Computed values

Q: What does r²SCAN with HSE06 band edges give for an In-on-S antisite (In_S) in YIn3S6 (yttrium indium sulfide) (P2_1/m) (reduced coordinates (0.1, 0.25, 0.45), position 2e) (remark: further charges may be stable; From another starting structure this defect rearranged the whole cell, so a lower form exists, its energies are upper limits, and its levels may be wrong)?
A: The ε(2+/3+) − Ev is 1.46 eV, the Ec − ε(2+/3+) is 0.51 eV, the ε(+/2+) − Ev is 1.46 eV, the Ec − ε(+/2+) is 0.51 eV, the ε(0/+) − Ev is 1.60 eV and the Ec − ε(0/+) is 0.37 eV.

Task: estimate the HSE06 result for interstitial H in Cu2BeSiSe4 (I-42m).
Answer: ε(-/+) − Ev 0.54 eV and Ec − ε(-/+) 1.16 eV

Q: What does r²SCAN with HSE06 band edges give for Mg at the Cu position (Mg_Cu) in CdCu2SiTeSe3 (Cm)?
A: The ε(0/+) − Ev is 1.36 eV and the Ec − ε(0/+) is 0.01 eV.

Task: estimate the HSE06 result for a S-on-B antisite (S_B) in BiBaBS4 (C2/m).
Answer: ε(-/+) − Ev 1.46 eV and Ec − ε(-/+) 1.32 eV